## molybdenum boron carbide (Mo₂BC) (space group Cmcm, No. 63), (111) surface plane
r2SCAN results
WF: 4.5 eV

## MgCd2Te2S (space group Imm2)
r²SCAN+rVV10 results
shear modulus of elasticity: 15 GPa
Young's modulus E: 40 GPa

## Li₂ZnGeTe₄ (space group I-4, No. 82)
r2SCAN results
incompressibility: 29 GPa

## Cd₁₂Zn₃PdTe₁₆ (cadmium zinc palladium telluride) (space group Fmm2, No. 42)
r²SCAN+rVV10 results
E_form: -0.5 eV atom⁻¹